Calculated properties

## MnCo3Ge2O8 in Imma
PBE+U results
volume: 11.1 Å^3/atom

## Mg4SnSe2Te3 in R3m, rhombohedral
DFT-HSE06 results
computed direct band gap: 1.548 eV

## Ga7P2Bi4Sb in R3m
r2SCAN+SOC results
volume: 28.1 Å^3/atom

## Sc2GeO5 in C2/c, +2% uniaxial strain along [010], other dimensions held
SG4 results
remark: doubtful
reciprocal of the direction-averaged inverse hole effective mass: 2.775 mₑ

## Ni4Co2AuIn3 in Pm, +1.5% biaxial strain in the (001) plane
DFT-HSE06 results
net magnetic moment μ: 0.63 μB per atom

## Sr3RuO6 in C2/m, monoclinic, -0.5% uniaxial deformation along [100]
DFT-r2SCAN results
net magnetic moment μ: 0.20 μB per atom

## TaPb2 in Fddd, orthorhombic, +3% uniaxial deformation along [010]
vdW-DF2 results
D(E) averaged from about 0.4 eV below to about 0.4 eV above EF: 0.572 states/eV per atom

## Rb2NbBr6 in C2/m
DFT-r2SCAN results
average nearest-neighbor distance at the 5-coordinate Rb site: 3.750 Å

## MoCoPt2 in P4/mmm
DFT-r2SCAN results
remark: doubtful: it includes the strain energy of another functional's geometry
E_f: -0.08 eV per atom

## TiCo7 in P-6m2
EAM (force field) results
volume: 11.9 Å^3/atom

## Ta3Ru in Pm-3n, cubic
DFT-r2SCAN results
D(E) averaged from about 0.2 eV below to about 0.2 eV above EF: 0.605 states/eV per atom
G_VRH: 101.3 GPa
VRH-averaged elastic modulus E: 267.0 GPa
elastic tensor component C11: 464.5 GPa
elastic tensor component C12: 133.5 GPa
elastic tensor component C44: 72.14 GPa

## Pb5HgS6 in C2/m, monoclinic, +0.8% (001) biaxial strain
DFT-HSE06 results
computed band gap: 1.08 eV

## SbN9 in R-3, rhombohedral
DFT (LDA) results
volume: 12.9 Å^3/atom

## AgCu in P4/mmm, tetragonal, -2% uniaxial deformation along [100]
DFT-PBEsol results
remark: doubtful
avg. Fermi velocity vF: 11.44 10⁵ m/s
σ_uniaxial (tensile > 0): -1.918 GPa

## Cu4ZrS4 in I-42m
SevenNet-0 (machine-learned potential) results
G_VRH: 25.70 GPa
VRH-averaged elastic modulus E: 69.45 GPa
elastic tensor component C11: 117.5 GPa
elastic tensor component C12: 61.50 GPa
elastic tensor component C13: 64.03 GPa
elastic tensor component C33: 91.35 GPa

## Sc6CuAuAl4 in I4/mmm
DFT-r2SCAN results
bulk modulus B0: 88 GPa